DFT results

Y3Pd2 [R-3] / r2SCAN with the coupling to phonons / electronic heat capacity coefficient calculated with r2SCAN, after any correction for spin-orbit interaction 19.93 mJ/(mol K²)
LiNbO2 [P63/mmc] / r2SCAN+rVV10 / shear modulus μ 116 GPa / modulus of elasticity 284 GPa
InZnAsTe [R3m] / HSE06 / calculated direct band gap 1.02 eV
tricalcium aluminate (Ca₃Al₂O₆) [R3c] / HSE06 / calculated band gap 5.60 eV